compound; symmetry; method; formation energy [eV per atom]
TbZnSn; P63/mmc; r²SCAN; -0.70